Calculated properties

* formation of the CO⁺/MoBr(CO)2⁻ ion pair in electron collisions with free MoBr(CO)3 molecules: B2GP-PLYP-D3(BJ)//ωB97X-D3(BJ) (remark: not checked against measurements) thermochemical threshold energy at 0 K 13.41 eV
* Ru(CO)2⁺ + CO + 2e⁻ channel in electron ionization of gas-phase Ru(CO)3: PBE0-D3(BJ)//ωB97X-D3(BJ) (remark: not checked against measurements) thermochemical threshold energy at 0 K 9.23 eV
* the gas-phase dissociative electron attachment e⁻ + AlCl(NCO) → Al(NCO)⁻ + Cl: r2SCAN-D4//ωB97X-D3(BJ) (remark: not checked against measurements) thermochemical threshold energy at 0 K 2.99 eV
* dissociative (e,2e) reaction of gas-phase Si2HCl5 leading to neutral Si(SiCl3)Cl2 and the H⁺ ion, parent molecule: pentachlorodisilane: r2SCAN-D4//ωB97X-D3(BJ) (remark: not checked against measurements) thermochemical threshold energy at 0 K 17.14 eV